CaNi₂Si in No. 59; DFT-r2SCAN; ω_p: 4.31 eV; root-mean-square Fermi velocity: 6.02 ×10⁵ m/s; ρ_0 × λ: 16.6 ×10⁻¹⁶ Ω m²; ω_p,min: 1.28 eV; largest principal plasma frequency: 5.32 eV; product of resistivity and electron mean free path along the most favourable axis: 10.5 ×10⁻¹⁶ Ω m²
SrAgAl2 in R3m; DFT-r2SCAN; ω_p: 4.73 eV; root-mean-square Fermi velocity: 7.42 ×10⁵ m/s; ρ_0 × λ: 17.6 ×10⁻¹⁶ Ω m²; ω_p,min: 3.97 eV; largest principal plasma frequency: 5.06 eV; product of resistivity and electron mean free path along the most favourable axis: 16.6 ×10⁻¹⁶ Ω m²
YPd₇Au₄ in No. 2; DFT-r2SCAN; ω_p: 4.53 eV; root-mean-square Fermi velocity: 6.49 ×10⁵ m/s; ρ_0 × λ: 16.4 ×10⁻¹⁶ Ω m²; ω_p,min: 3.70 eV; largest principal plasma frequency: 5.26 eV; product of resistivity and electron mean free path along the most favourable axis: 12.6 ×10⁻¹⁶ Ω m²
La₂YCu in No. 99; DFT-r2SCAN; ω_p: 3.11 eV; root-mean-square Fermi velocity: 3.39 ×10⁵ m/s; ρ_0 × λ: 18.5 ×10⁻¹⁶ Ω m²; ω_p,min: 1.33 eV; largest principal plasma frequency: 3.69 eV; product of resistivity and electron mean free path along the most favourable axis: 13.3 ×10⁻¹⁶ Ω m²
AlB2-type CaSi2 in P6/mmm; DFT-r2SCAN; ω_p: 6.20 eV; root-mean-square Fermi velocity: 7.68 ×10⁵ m/s; ρ_0 × λ: 10.4 ×10⁻¹⁶ Ω m²; ω_p,min: 3.67 eV; largest principal plasma frequency: 7.14 eV; product of resistivity and electron mean free path along the most favourable axis: 7.96 ×10⁻¹⁶ Ω m²
Rh₃IrZn₄ in No. 123; DFT-r2SCAN; ω_p: 7.03 eV; root-mean-square Fermi velocity: 7.10 ×10⁵ m/s; ρ_0 × λ: 7.63 ×10⁻¹⁶ Ω m²; ω_p,min: 6.31 eV; largest principal plasma frequency: 7.36 eV; product of resistivity and electron mean free path along the most favourable axis: 6.79 ×10⁻¹⁶ Ω m²
IrPt3Ge4 in Pm; DFT-r2SCAN; ω_p: 3.39 eV; root-mean-square Fermi velocity: 5.09 ×10⁵ m/s; ρ_0 × λ: 24.2 ×10⁻¹⁶ Ω m²; ω_p,min: 2.88 eV; largest principal plasma frequency: 4.13 eV; product of resistivity and electron mean free path along the most favourable axis: 18.5 ×10⁻¹⁶ Ω m²
YScCu₂Ge₂ in No. 164; DFT-r2SCAN; ω_p: 2.97 eV; root-mean-square Fermi velocity: 4.59 ×10⁵ m/s; ρ_0 × λ: 28.0 ×10⁻¹⁶ Ω m²; ω_p,min: 2.00 eV; largest principal plasma frequency: 3.36 eV; product of resistivity and electron mean free path along the most favourable axis: 22.7 ×10⁻¹⁶ Ω m²
CoPdP in P4/nmm; DFT-r2SCAN; ω_p: 2.54 eV; root-mean-square Fermi velocity: 3.68 ×10⁵ m/s; ρ_0 × λ: 32.4 ×10⁻¹⁶ Ω m²; ω_p,min: 2.50 eV; largest principal plasma frequency: 2.63 eV; product of resistivity and electron mean free path along the most favourable axis: 32.1 ×10⁻¹⁶ Ω m²
La8Co3Rh in Cm; DFT-r2SCAN; ω_p: 2.14 eV; root-mean-square Fermi velocity: 2.84 ×10⁵ m/s; ρ_0 × λ: 32.9 ×10⁻¹⁶ Ω m²; ω_p,min: 1.71 eV; largest principal plasma frequency: 2.44 eV; product of resistivity and electron mean free path along the most favourable axis: 25.9 ×10⁻¹⁶ Ω m²
Ca₃In₈ in No. 12; DFT-r2SCAN; ω_p: 5.23 eV; root-mean-square Fermi velocity: 7.96 ×10⁵ m/s; ρ_0 × λ: 15.5 ×10⁻¹⁶ Ω m²; ω_p,min: 4.00 eV; largest principal plasma frequency: 5.75 eV; product of resistivity and electron mean free path along the most favourable axis: 12.7 ×10⁻¹⁶ Ω m²
MgZnAl in No. 74; DFT-r2SCAN; ω_p: 7.58 eV; root-mean-square Fermi velocity: 10.5 ×10⁵ m/s; ρ_0 × λ: 9.49 ×10⁻¹⁶ Ω m²; ω_p,min: 7.00 eV; largest principal plasma frequency: 8.49 eV; product of resistivity and electron mean free path along the most favourable axis: 7.91 ×10⁻¹⁶ Ω m²